r2SCAN predicts that YbCrPoO6 (P-31c) has a sizes of spin moments (with spin-orbit coupling, Yb) of 0.78 μB and a sizes of spin moments (with spin-orbit coupling, Cr) of 2.05 μB. r²SCAN+rVV10 gives PuNaK$_2$Br$_6$ (P2$_1$/c) a sizes of spin moments (with spin-orbit coupling, Pu) of 4.62 μB and a net spin moment (with spin-orbit coupling) of 4.85 μB per formula unit. r2SCAN predicts that TlGdC$_2$O$_6$ (C2/c) has a sizes of spin moments (with spin-orbit coupling, Gd) of 6.85 μB. r²SCAN+U gives TiHfMn$_2$O$_6$ (R3) a sizes of spin moments (with spin-orbit coupling, Mn) of 4.16 μB.